DFT results

the gas-phase oxidative addition RhH(CO)3 + HBr → RhH2Br(CO)3
functional: PW6B95-D3(BJ)//ωB97X-D3(BJ)
remark: the same calculation in ωB97M-V missed its lab check on transition metals' reaction enthalpies
reaction enthalpy at 298 K: -48.6 kJ/mol

exchange reaction Ta(C2H5)(CH3)3Cl(g) + Zn(C2H5)2(g) → Ta(C2H5)2(CH3)3(g) + Zn(C2H5)Cl(g)
functional: ωB97M-V//ωB97X-D3(BJ)
remark: not checked against measurements
reaction enthalpy at 298 K: 23.3 kJ/mol
Gibbs energy of reaction at 100 °C and 1 bar: 40.5 kJ/mol
Gibbs energy of reaction at 200 °C and 1 bar: 43.6 kJ/mol
Gibbs energy of reaction at 300 °C and 1 bar: 46.3 kJ/mol
Gibbs energy of reaction at 400 °C and 1 bar: 48.8 kJ/mol

the gas-phase ligand exchange Pt(CH3)2(CO)2 + AlH3 → PtH(CH3)(CO)2 + AlH2(CH3)
functional: PW6B95-D3(BJ)//ωB97X-D3(BJ)
remark: not checked against measurements
reaction enthalpy at 298 K: -45.8 kJ/mol

gas-phase reaction SiH2Cl2 + HBr → SiH2BrCl + HCl
functional: PW6B95-D3(BJ)//ωB97X-D3(BJ)
reaction enthalpy at 298 K: 4.9 kJ/mol

the gas-phase protolysis NiCp(NO) + CH3OH → Ni(CH3O)(NO) + CpH
functional: ωB97M-V//ωB97X-D3(BJ)
remark: this method missed its lab check on transition metals' reaction enthalpies; spin-contaminated
reaction enthalpy at 298 K: 117.1 kJ/mol
Gibbs energy of reaction at 100 °C and 1 bar: 103.1 kJ/mol
Gibbs energy of reaction at 200 °C and 1 bar: 99.7 kJ/mol
Gibbs energy of reaction at 300 °C and 1 bar: 96.4 kJ/mol
Gibbs energy of reaction at 400 °C and 1 bar: 93.2 kJ/mol

gas-phase abstraction Si(CH3)3(N(CH3)2) + CF3 → Si(CH3)3(N(CH2)(CH3)) + CHF3
functional: r2SCAN-D4//ωB97X-D3(BJ)
reaction enthalpy at 298 K: -59.9 kJ/mol

the gas-phase oxygen transfer Rh(hfac)(CO) + N2O → RhO(hfac)(CO) + N2, hfac: hexafluoroacetylacetonate
functional: ωB97M-V//ωB97X-D3(BJ)
remark: this method missed its lab check on transition metals' reaction enthalpies
reaction enthalpy at 298 K: -143.6 kJ/mol
Gibbs energy of reaction at 100 °C and 1 bar: -146.1 kJ/mol
Gibbs energy of reaction at 200 °C and 1 bar: -146.8 kJ/mol
Gibbs energy of reaction at 300 °C and 1 bar: -147.6 kJ/mol
Gibbs energy of reaction at 400 °C and 1 bar: -148.4 kJ/mol

gas-phase reaction BBr2I + HI → BBrI2 + HBr
functional: PW6B95-D3(BJ)//ωB97X-D3(BJ)
reaction enthalpy at 298 K: 14.0 kJ/mol